Calculated properties

Task: estimate the a collision-limit estimate on r²SCAN-D4//PBE0-D3(BJ) result for the gas-phase reaction BH2(CF3) → BH2 + CF3 (remark: not checked against measurements).
Answer: upper-bound log10 k(p→∞) at 200 °C, with k in s⁻¹ -26.0, upper-bound log10 k(p→∞) at 300 °C, with k in s⁻¹ -18.4 and upper-bound log10 k(p→∞) at 400 °C, with k in s⁻¹ -13.0

Task: estimate the ωB97M-V//PBE0-D3(BJ) result for the gas-phase reaction W(CO)5(CNMe) → W(CO)4(CNMe) + CO (CNMe: methyl isocyanide) (remark: this method missed its lab check).
Answer: bond dissociation enthalpy at 298 K 182.4 kJ/mol, free energy change ΔG for the reaction at 298 K, 1 bar 128 kJ/mol, free energy change ΔG for the reaction at 500 K, 1 bar 90 kJ/mol and free energy change ΔG for the reaction at 700 K, 1 bar 53 kJ/mol

Q: What does RPBE give for copper at the Σ9 (221)[1-10] symmetric tilt grain boundary in fcc aluminum (0.96 nm² per solute atom) (remark: only its sign in r2SCAN was checked against measurements)?
A: The Rice-Wang embrittlement energy per solute atom, signed negative for embrittlers and positive for cohesion enhancers, solute at its lowest-energy site on either fracture surface is 0.12 eV.

Q: What does transition-state theory on optB88-vdW//r²SCAN+rVV10 give for the reaction C2H3O2* + H2O → AcOH + OH* at a full inhibitor layer of acetic acid (bound by AcOH + OH* → C2H3O2* + H2O; 3.4 per nm²) on amorphous SiO2 with 4.1 OH/nm² (A = 1.45 nm², P = 10 Pa) (remark: r2SCAN+rVV10 missed its lab check on layers' densities and losses; one patch of a glass that a learned potential made; the loss may only thin the layer; the saddle covers only part of the step; the slab has a lower form)?
A: The log10 of the net rate per site in s⁻¹ at 150 °C, ignoring competing reactions is 0.3, the log10 of the net rate per site in s⁻¹ at 250 °C, ignoring competing reactions is 0.3, the log10 of the net rate per site in s⁻¹ at 350 °C, ignoring competing reactions is 0.2 and the log10 of the net rate per site in s⁻¹ at 450 °C, ignoring competing reactions is 0.2.

Task: estimate the DFT (PBEsol) result for Ga migration by the interstitial mechanism in alpha-Al2O3 (R-3c) (path: the lowest for long-range travel, charge +1) (remark: a rival form or path lies close; not checked against measurements).
Answer: ΔVm (> 0 if the migration barrier rises under compression) 0.9 Å³, slope of migration energy vs. tensile biaxial strain in the (001) plane -79 meV/%, min. dE_m/dε over orientations (uniaxial stress ∥ [100], tensile ε > 0) -77 meV/% and max. dE_m/dε over orientations (uniaxial stress ∥ [100], tensile ε > 0) 11 meV/%

Task: estimate the rev-vdW-DF2 result for an adlayer of atomic Si on Si-terminated tetragonal WSi2(112) (supercell area of 1.24 nm²).
Answer: Φ(θ = 12.1 nm⁻²) 5.06 eV and mean net charge per adsorbate from Bader analysis, coverage 12.1 per nm² 0.04 e

Task: estimate the RPBE//r²SCAN+rVV10 result for the removal of one surface atom as SiF2(g) on clean p(2×2)-reconstructed Si(100) surface with asymmetric (buckled) dimers after uptake of 1.7 F atoms/nm² (1.18 nm² supercell) (remark: not checked against measurements; an upper bound).
Answer: removal energy at the easiest site found, with any ligands taken from the surface 3.82 eV

Q: What does optB88-vdW//rev-vdW-DF2 give for the reaction CHCCH* → CHCC* + H* on Co/Si-terminated CoSi2(110) (remark: the same calculation in rev-vdW-DF2 missed its lab check)?
A: The forward barrier Ea,fwd, referenced to the adsorbed reactant is 0.85 eV.